| Crystal | Case | Theory | Remark | d(Ge–H) of the new bond in the product [Å] |
|---|---|---|---|---|
| dimerized Si0.5Ge0.5(100)-(2×1) with all dimer atoms singly capped by hydrogen | etch step (*Ge)GeH3 → *GeH + GeH2(g) (GeH2 leaving; once the site has reacted with 2 H2), 1.22 nm² supercell | r²SCAN+rVV10 | may include the relief of strain in an etched pit; one random arrangement of the alloy | 1.54 |
| Ge(111), with one H on each top Ge atom | etch step (*Ge)3GeH + H(g) → (*Ge)2GeH2 + *Ge• (H• breaking the Ge-Ge back bond), 1.25 nm² cell | r²SCAN+rVV10 | - | 1.55 |